Computed values

SnGe13Si2 (space group P3m1), neutral Sn vacancy (VSn), 64-atom host supercell, chemical potentials taken from the elemental phases by DFT-r2SCAN (remark: doubtful: it includes the strain energy of another functional's geometry) → formation energy E_f 2.34 eV
SnSiC2 (space group P3m1), neutral Si vacancy (VSi), 36-atom host supercell, chemical potentials taken from the elemental phases by optB88-vdW (remark: doubtful: it includes the strain energy of another functional's geometry) → formation energy E_f 6.91 eV
Ti2GeSi3 (space group C222), neutral Ge-on-Ti antisite (GeTi) (site 1 of 3), 24-atom host supercell, chemical potentials taken from the elemental phases by DFT-PBEsol → formation energy E_f 4.12 eV
FeSi-type RuSi (space group P213), neutral Ru vacancy, 32-atom cell, Si-rich by PET-OMAD-S (machine-learned potential) → formation energy E_f -0.04 eV
SrAu2O4 (space group I41/a), neutral O self-interstitial (O_i), 28-atom host supercell, chemical potentials taken from the elemental phases by SevenNet-0 (machine-learned potential) → formation energy E_f 1.25 eV
SnSi4Ge5 (space group Cm), neutral Si vacancy (site 2 of 2), 30-atom cell, from the pure elements by MACE-MPA-0 (machine-learned potential) → formation energy E_f 1.86 eV
Ti5SnN6 (space group C2/m), neutral Sn-on-Ti antisite (SnTi) (site 2 of 3), 24-atom host supercell, chemical potentials taken from the elemental phases by DFT-r2SCAN → formation energy E_f 6.94 eV
4H-SiC (space group P63mc), neutral C vacancy (VC) (site 1 of 2), 32-site supercell, μ_C at the C-rich limit by PBE+D3(BJ) → formation energy E_f 4.31 eV